r2SCAN+rVV10 predicts that cubic ZnS(110)/antifluorite Na2O(110) has an interfacial work of separation of 1.51 J m-2, a shortest film–substrate distance of 1.98 angstrom and an interfacial dipole energy of 3.26 eV.
r2SCAN+rVV10 predicts that bcc Li(110)/rutile RuO2(110), fit 2 has an interfacial work of separation of 3.53 J m-2, a shortest film–substrate distance of 1.77 angstrom and a work function difference (film minus the substrate) of -2.11 eV.
r2SCAN+rVV10 gives cubic SiGe(110)/rhombohedral Ca2PI(10-11) an interfacial work of separation of 0.623 J m-2, a shortest film–substrate distance of 2.32 angstrom and an interfacial dipole energy of 1.57 eV.
r2SCAN+rVV10 predicts that cubic Mo3Si(111)/hexagonal TaS2(0001), fit 2 has an interfacial work of separation of 2.44 J m-2, a shortest film–substrate distance of 2.33 angstrom and a work function difference (film minus the substrate) of -2.09 eV.
r2SCAN+rVV10 predicts that Fd-3m LiGa(111) on Pm-3m Ni3Si(111) has an interfacial work of separation of 1.94 J m-2, a shortest film–substrate distance of 2.38 angstrom and a work function difference (film minus the substrate) of -2.21 eV.
r2SCAN+rVV10 predicts that rock-salt NdSb(100)/cubic MgTe2(100) (remark: this method failed a lab check: work of separation) has an interfacial work of separation of 0.505 J m-2.
r2SCAN+rVV10 predicts that Fm-3m Rb2Se(111) on R-3c Cr2O3(0001) has an interfacial work of separation of 0.849 J m-2, a shortest film–substrate distance of 2.69 angstrom and an interfacial dipole energy of -1.90 eV.
r2SCAN+rVV10 predicts that cubic GaP(110)/perovskite GdGaO3(001) has an interfacial work of separation of 1.55 J m-2, a shortest film–substrate distance of 1.98 angstrom and an interfacial dipole energy of 1.07 eV.
r2SCAN+rVV10 gives perovskite GdGaO3(001)/tetragonal CuGaSe2(110) an interfacial work of separation of 1.27 J m-2, a shortest film–substrate distance of 1.90 angstrom and an interfacial dipole energy of -1.03 eV.
r2SCAN+rVV10 predicts that cubic BaSe(100)/tetragonal CdZnTe2(100) [zincblende (110)] has an interfacial work of separation of 0.334 J m-2, a shortest film–substrate distance of 2.82 angstrom and an interfacial dipole energy of -1.38 eV.
r2SCAN+rVV10 predicts that Pna21 LiB3O5(100) on F-43m CdS(110) has an interfacial work of separation of 0.490 J m-2, a shortest film–substrate distance of 2.27 angstrom and an interfacial dipole energy of -2.88 eV.
r2SCAN+rVV10 gives Fm-3m CaF2(111) on Amm2 BaTiO3(100), fit 3 an interfacial work of separation of 0.834 J m-2, a shortest film–substrate distance of 2.00 angstrom and an interfacial dipole energy of -0.0563 eV.
r2SCAN+rVV10 predicts that tetragonal HfO2(100)/cubic PbS(110) has an interfacial work of separation of 0.851 J m-2, a shortest film–substrate distance of 2.30 angstrom and an interfacial dipole energy of -0.208 eV.
r2SCAN+rVV10 gives hexagonal LiPd(0001)/hexagonal La(0001) an interfacial work of separation of 3.38 J m-2, a shortest film–substrate distance of 2.64 angstrom and a work function difference (film minus the substrate) of 1.85 eV.
r2SCAN+rVV10 predicts that P4/nmm SnO(001) on Pnma BaI2(100) has an interfacial work of separation of 0.197 J m-2, a shortest film–substrate distance of 3.87 angstrom and an interfacial dipole energy of -0.0120 eV.
r2SCAN+rVV10 predicts that hexagonal Re(0001)/fcc Ag(111) has an interfacial work of separation of 3.33 J m-2, a shortest film–substrate distance of 2.89 angstrom and a work function difference (film minus the substrate) of 0.360 eV.
r2SCAN+rVV10 gives I41/amd NbBO4(100) on Cmcm BaPdS2(110) an interfacial work of separation of 0.518 J m-2, a shortest film–substrate distance of 2.81 angstrom and an interfacial dipole energy of 1.24 eV.
r2SCAN+rVV10 gives P6422 TaSi2(10-11) on F-43m GaN(110) (remark: this method failed a lab check: work of separation) an interfacial work of separation of 2.54 J m-2.
r2SCAN+rVV10 predicts that hexagonal LiO(10-12)/cubic Ge(100), fit 2 has an interfacial work of separation of 2.58 J m-2, a shortest film–substrate distance of 1.77 angstrom and an interfacial dipole energy of -0.959 eV.
r2SCAN+rVV10 gives R-3m Bi(0001) on Pnma GeSe(100) (remark: this method failed a lab check: work of separation) an interfacial work of separation of 0.392 J m-2.
r2SCAN+rVV10 gives tetragonal CuAlS2(101)/cubic GaAs(110) an interfacial work of separation of 0.765 J m-2, a shortest film–substrate distance of 2.29 angstrom and an interfacial dipole energy of 0.258 eV.
r2SCAN+rVV10 predicts that cubic InSb(110)/cubic RuGe(110) has an interfacial work of separation of 1.83 J m-2, a shortest film–substrate distance of 2.66 angstrom and an interfacial dipole energy of -0.744 eV.
r2SCAN+rVV10 predicts that tetragonal TiGa3(101)/orthorhombic FeAl6(001) has an interfacial work of separation of 2.77 J m-2, a shortest film–substrate distance of 2.45 angstrom and a work function difference (film minus the substrate) of -0.0184 eV.
r2SCAN+rVV10 gives tetragonal MoO2(101)/hexagonal Mg(0001) an interfacial work of separation of 1.68 J m-2 and a shortest film–substrate distance of 1.93 angstrom.
r2SCAN+rVV10 gives cubic BaO(100)/rhombohedral NaYS2(10-14) an interfacial work of separation of 1.14 J m-2, a shortest film–substrate distance of 2.23 angstrom and an interfacial dipole energy of -2.77 eV.
r2SCAN+rVV10 gives trigonal La2O2Se(0001)/hexagonal LaSeF(0001), fit 3 an interfacial work of separation of 1.61 J m-2, a shortest film–substrate distance of 2.18 angstrom and an interfacial dipole energy of -1.48 eV.
r2SCAN+rVV10 predicts that rhombohedral MgTiO3(10-14)/rhombohedral GeTe(11-20) has an interfacial work of separation of 0.574 J m-2, a shortest film–substrate distance of 1.90 angstrom and an interfacial dipole energy of -0.102 eV.
r2SCAN+rVV10 predicts that hexagonal Mg(0001)/rhombohedral BaTiO3(11-20) (remark: this method failed a lab check: work of separation) has an interfacial work of separation of 1.21 J m-2.
r2SCAN+rVV10 gives cubic HfO2(110)/trigonal CaCd2As2(10-11) an interfacial work of separation of 0.721 J m-2, a shortest film–substrate distance of 2.30 angstrom and an interfacial dipole energy of -0.725 eV.
r2SCAN+rVV10 predicts that cubic ScF3(110)/tetragonal CuGaS2(101) has an interfacial work of separation of 0.703 J m-2, a shortest film–substrate distance of 1.89 angstrom and an interfacial dipole energy of 1.44 eV.
r2SCAN+rVV10 predicts that Fdd2 Ba3P4(010) on Pmc21 AlInN2(100) [wurtzite (11-20)] has an interfacial work of separation of 0.960 J m-2, a shortest film–substrate distance of 2.56 angstrom and an interfacial dipole energy of -0.938 eV.
r2SCAN+rVV10 predicts that Fm-3m Pt(110) on Cmcm LaRh(010) has an interfacial work of separation of 4.11 J m-2, a shortest film–substrate distance of 2.75 angstrom and a work function difference (film minus the substrate) of 2.58 eV.